Formula	Space group	System	Method	Remark	Result	expt.
H3CO–Si(O)–O–Si–H dimers at +1% strain	-	-	VASP (PBE, initial state)	-	O 1s shift -0.29 eV; Si 2p shift of the left atom 0.85 eV; Si 2p shift of the right atom 0.42 eV	-
K2ZnH4 (potassium tetrahydridozincate)	#11	-	DFT (r2SCAN)	-	electronic permittivity by r2SCAN 2.76	-
(010) Li2La2Ge3 surface	#63	-	DFT (PBE)	-	surface energy 0.94 J/m²	-
BaBeSi	#194	-	r2SCAN+rVV10	-	density 4.00 g/cm³; energy above competing phases 127 meV/atom; cohesive energy 3.89 eV/atom; states at Fermi level 0.34 per eV per atom	-
AuZr3N2	#63	-	a learned potential, which relaxed it where DFT didn't	-	volume, as a learned potential alone relaxes it 14.38 Å³ per atom; formation energy, as a learned potential alone relaxes it -1.466 eV per atom; energy above rivals, as a learned potential alone relaxes it 20 meV per atom	-
RbKCuP	#57	-	r2SCAN+rVV10	-	density 3.38 g/cm³; energy above competing phases 2 meV/atom; cohesive energy 2.77 eV/atom	-
(010) WSi2O7 surface	#3	-	r2SCAN+rVV10	may be polar	surface energy 0.41 J/m²	-
IrB2 (iridium diboride)	#194	(10-11)-oriented surface	r2SCAN+rVV10	-	surface energy 1.80 J/m²	-
B1 scandium monoantimonide	-	-	a learned potential, on slabs that it relaxed and DFT didn't	-	mean surface energy of the equilibrium shape, from slabs that a learned potential relaxed and DFT didn't 0.75 J/m²; share of the equilibrium shape on its main form of face, from slabs that a learned potential relaxed and DFT didn't 100 %; flatness of the equilibrium shape, from slabs that a learned potential relaxed and DFT didn't 1; elongation of the equilibrium shape, from slabs that a learned potential relaxed and DFT didn't 1; sphericity of the equilibrium shape, from slabs that a learned potential relaxed and DFT didn't 0.81	-
FeCoP2	#31	-	DFT (r2SCAN)	-	volume 11.2 Å³ per atom	-
ZnSO4 (zinc(II) sulfate)	#82	-	DFT (r2SCAN)	-	density 2.99 g/cm³; energy above competing phases 15 meV/atom; cohesive energy 4.18 eV/atom	ZnSO4 (Pnma): density 3.8 g/cm³, cohesive energy 2389 kJ/mol (enthalpy of atomisation at 298.15 K)
Cs2ZnO2	#12	-	DFT (r2SCAN)	-	net moment 0.00 μB per atom	-
Zn4P6N12S	#217	-	DFT (r2SCAN)	-	energy of formation -0.69 eV per atom	-
(001) BaY3Pb2 surface	#129	-	DFT (PBE)	-	work function 1.65 eV	-
K2Si4O9 (potassium tetrasilicate)	#176	-	DFT (r2SCAN)	-	density 3.07 g/cm³; energy above competing phases -6 meV/atom; cohesive energy 5.93 eV/atom	K2Si4O9 (phase not stated): density 2.335 g/cm³
ScOsSi	#189	-	DFT (PBEsol)	-	volume 15.0 Å³ per atom	-
(110) Pd3H4 surface	#225	-	r2SCAN+rVV10	-	surface energy 1.09 J/m²	-
ScZr2W6	#164	-	DFT (r2SCAN)	-	net moment 0.00 μB per atom	-
TlBiCl6	C2/m	-	hybrid DFT (HSE06)	-	calculated least direct gap 2.71 eV	-
LiAgO2	Cmme	-	DFT (r2SCAN)	-	density 5.42 g/cm³; energy above competing phases 40 meV/atom; cohesive energy 3.39 eV/atom	-
Ni31Ge6Si6	#143	-	DFT (r2SCAN)	-	calculated band gap 0.00 eV	-
Pb2LaF7	I4/mmm	-	r2SCAN+rVV10	-	volume 14.9 Å³ per atom	-
In2O3: In2O3 with 1 N and 2 H added, in charge state −1, structure 012824	-	-	DFT (r2SCAN)	-	energy from the start -2.14 eV	-
(0001) V3ReRu4Ge2 surface	#166	-	RPBE	on the Ru side of (0001), nearest to V	energy of N2's fragments side by side in RPBE -0.91 eV	-